Calculations on the band of the N-C stretch of CH3 bonded to N (mixed with the N-C stretch of CH2 bonded to C and N; skeletal bend at Hf bonded to three N and O; the higher in wavenumber of 2 such; 2 modes per cell) at the reacting site after the step O-H* + Hf(NEtMe)4 → O-Hf(NEtMe)3* + HNEtMe on Si(100)-(2×1):H,OH (one of each per dimer, OH at the same end of every dimer in a row) (cell covering 1.2 square nanometres) with PBEsol (remark: not checked against measurements; the product may have lower forms; rough, from few k-points) yield an infrared intensity per cell, sum of the two in-plane polarizations of 58 km/mol. Calculations on the band of the Si-O stretch of OH bonded to Si (mixed with the motion of the slab's own bonds; the higher in wavenumber of 2 such; one mode per cell) at the reacting site before the step O-H* + Si2Cl6 → O-Si(SiCl3)Cl2* + HCl (SiCl3 = trichlorosilyl) on amorphous SiO2 with 4.1 OH per nm² (1.5 nm² cell) with PBEsol (remark: not checked against measurements; one small patch, and a learned potential made the glass; rough, from few k-points) yield an infrared intensity per cell, sum of the two in-plane polarizations of 29 km/mol.